* MgZn2O3 in Ama2: PBE+D3(BJ) mixing energy relative to MgO and ZnO in the Pm-3n structure -6.001 meV per atom